a-SiO2 with a surface OH coverage of 4.1 per nm², reaction O-H* + Ru(acac)2(CO)2 → O-Ru(acac)(CO)2* + Hacac (Ru(acac)2(CO)2 = bis(acetylacetonato)dicarbonylruthenium) at a full inhibitor layer of (dimethylamino)trimethylsilane (bound by SiMe3(NMe2) + H* → SiC3H9* + C2H7N; 2.8 per nm²), less one molecule per cell,, 1.45 nm² slab cell, gas phase at 10 Pa by transition-state theory on ωB97M-V//r²SCAN+rVV10 (remark: not checked against measurements; crowded by its periodic images; from a constrained structure, not a true saddle; one patch of a glass that a learned potential made; the slab has a lower form; the top may be a constrained point on the way into the layer; with estimated vibrations) => Arrhenius activation energy of the reaction from the adsorbed state (250 °C) 1.36 eV, log10 of the rate constant of the reaction from the adsorbed state in s⁻¹ (250 °C) -2.1
clean (110) surface of tungsten, reaction Hf(NMe2)4 → C8H23HfN4* + H* (by C-H scission; Hf(NMe2)4 = tetrakis(dimethylamido)hafnium) at a full inhibitor layer of iodoethane (bound by EtI → C2H4* + I* + ½ H2; 2.7 per nm²), less one molecule per cell,, 1.48 nm² slab cell, gas phase at 10 Pa by transition-state theory on r²SCAN+rVV10 (remark: not checked against measurements; the inhibitors move aside, over an unknown barrier; the reference layer relaxed to a lower form; with estimated vibrations) => Arrhenius activation energy of the reaction from the adsorbed state (250 °C) 0.55 eV, log10 of the prefactor of the reaction from the adsorbed state in s⁻¹ (250 °C) 8.5, log10 of the rate constant of the reaction from the adsorbed state in s⁻¹ (250 °C) 3.2, log10 of the reverse rate constant in s⁻¹ (250 °C) -1.8, log10 of the reaction probability per collision (250 °C) -6.8